{"compound": "GeMgNa2S4", "space_group": "I-4", "method": "r2SCAN", "energy offset between the first and second valence bands [eV]": 0.07}
{"compound": "BiGaWO6", "space_group": "P-31c", "method": "r2SCAN", "O quadrupolar coupling constant CQ (absolute value) [MHz]": 2.08, "max. NQR freq. (O) [MHz]": 0.581}
{"compound": "FSSm", "space_group": "P4/nmm", "method": "r2SCAN", "remark": "4f levels left out", "linear pressure coefficient of Eg [meV/GPa]": -22.3, "calculated hydrostatic deformation potential of the gap (dE_g/dlnV) [eV]": 2.49, "calculated dE_g^dir/d ln V [eV]": 2.49, "bulk modulus −V(∂P/∂V) [GPa]": 112}
{"compound": "Ga3Mg4", "space_group": "P63/m", "method": "r2SCAN", "Mg–Ga nearest-neighbor distance [Å]": 2.84}
{"compound": "C10H15ClCuN2O2S", "space_group": "P-1", "method": "r²SCAN+rVV10", "Bader partial charge averaged over N sites [e]": -1.31, "Bader partial charge averaged over H sites [e]": 0.11, "Bader partial charge averaged over Cu sites [e]": 1.00, "Bader partial charge averaged over C sites [e]": 0.31, "Bader partial charge averaged over O sites [e]": -1.23, "Bader partial charge averaged over S sites [e]": 0.05}
{"compound": "MgPd5", "space_group": "C2/m", "method": "r2SCAN", "optical absorption per unit volume of a small spherical particle in water between 400 and 700 nm [μm²/μm³]": 19, "optical absorption per unit volume of a small spherical particle in water between 700 and 1350 nm [μm²/μm³]": 4.3}
{"compound": "CePbS4Tl2", "space_group": "P2/m", "method": "r²SCAN+rVV10", "V/N [Å³/atom]": 27.3}
{"compound": "Cr4RuTa5", "space_group": "P4/mmm", "method": "r2SCAN", "unscreened Drude plasma energy [eV]": 4.60, "minimum unscreened ħω_p over polarizations [eV]": 3.33, "lowest plasmon energy [eV]": 22.65, "solar absorptance at zero transmittance [%]": 41, "luminous transmittance T_lum for a 10 nm thin film [%]": 17, "hyperbolic spectral bandwidth Δ(ħω) [eV]": 0.00}
{"compound": "CuNi2Pt", "space_group": "I4/mmm", "method": "r2SCAN", "bulk modulus B0 [GPa]": 213}
{"compound": "Lu4O4Se3", "space_group": "Amm2", "method": "r2SCAN", "hole effective mass along the b axis [mₑ]": 0.29, "m*h,a [mₑ]": 0.78, "m*h,∥c [mₑ]": 2.6}
{"compound": "FeO3Zn", "space_group": "P-1", "method": "r²SCAN+SOC", "magnetocrystalline anisotropy energy per unit volume [MJ/m³]": 3.17, "anisotropy energy E_ani [meV per magnetic atom]": 1.0}
{"compound": "NaCeTiO4", "space_group": "P4/nmm", "method": "HSE06", "calculated electronic band gap [eV]": 1.82}
{"compound": "H6MnRb3", "space_group": "Fm-3m", "method": "r2SCAN", "magnetic moment on the manganese atom [Bohr magnetons]": 1.70}
{"compound": "AuGaGe", "space_group": "P63mc", "method": "r2SCAN", "DOS at EF [per eV per atom]": 0.25}
{"compound": "La3Rh2PdSn3", "space_group": "P-62m", "method": "r2SCAN", "V/N [Å³/atom]": 23.3}
{"compound": "Br6CrTl3", "space_group": "P21/c", "method": "r²SCAN+U+rVV10 shifted to the HSE06 gap", "n∞": 2.24, "high-frequency dielectric constant": 5.00, "real refractive index (589 nm)": 2.47, "Δn (long-wavelength limit)": 0.083, "birefringence at a wavelength of 589 nm": 0.190, "energy at which direct absorption first reaches 1 per micrometre [eV]": 2.29}